Calculated properties

crystal; case; method; remark; result
4H-SiC(1-100) with an overlayer of SiO2; "Si atom (bonded to 4 O at 1.58 to 1.84 Å; 3.2 Å from the defect's centre; 5.9 Å into the amorphous SiO2 from the other interface) at an O vacancy (charge +2; 4.6 Å into the amorphous SiO2 from the interface) in a stack"; PBEsol ΔSCF on HSE06 geometries; "atoms' shifts narrowly missed their lab check; one small model of the interface; atoms move off their sites; a final state kept from drawing electrons into an empty level; the frozen core made Si's shifts 12% too large in test molecules"; Si 2p chemical shift due to final-state effects, relative to the same atom in the defect-free system -0.03 eV
monoclinic HfO2(001) on amorphous SiO2; "Si atom (bonded to 4 O at 1.58 to 1.73 Å; 2.6 Å from the defect's centre; 0.7 Å into the amorphous SiO2 from the interface) at an O vacancy (charge +2; 1.9 Å into the amorphous SiO2 from the interface) in a stack"; PBEsol ΔSCF on HSE06 geometries; "atoms' shifts narrowly missed their lab check; one small model of the interface; includes a wider rearrangement of the stack; the frozen core made Si's shifts 12% too large in test molecules"; screening contribution to the Si 2p binding-energy shift with respect to the average inside the a-SiO2 without the defect -0.50 eV